First-principles data

Crystal, Space group, Theory, ΔH_mix relative to CsK2At3 (P-3m1) and CsRb2At3 (P-3m1) [meV atom⁻¹]
CsRbKAt3, No. 12, N12, 1.791